DFT results

DD-r2SCANH with spin-orbit coupling predicts that CsMgAuS2 (Cmme) has a calculated bandgap of 3.67 eV.
r2SCAN+rVV10 gives Rb2Hg3Te4 (P42/mcm) a calculated bandgap of 0.51 eV.
r2SCAN+U gives Ba4Co2Sc2O11 (R-3m) a calculated bandgap of 1.69 eV.
r²SCAN predicts that NaTaS2 (P-6m2) has a calculated bandgap of 0.63 eV.
HSE gives Ra2Ba3Br10 (Amm2) a calculated bandgap of 4.94 eV.
r2SCAN+rVV10 predicts that Gd2Mn2I (P63/mmc) has a calculated bandgap of 0.00 eV.
HSE gives AgAsSe2 (R-3m) a calculated bandgap of 0.36 eV. When AgAsSe2 (rocksalt (B1), Fm-3m) is measured, the band gap is 0.9 eV.
HSE predicts that MnWN2 (Pbcm) has a calculated bandgap of 1.26 eV.
r2SCAN+U predicts that KAgNi2F6 (Fm-3m) has a calculated bandgap of 3.37 eV.
r²SCAN gives ScPt2Si2 (Pbcm) a calculated bandgap of 0.00 eV.
r²SCAN gives YAcPdSe3 (Cmcm) a calculated bandgap of 0.82 eV.
HSE gives Li2MnO2 (Immm) a calculated bandgap of 2.51 eV.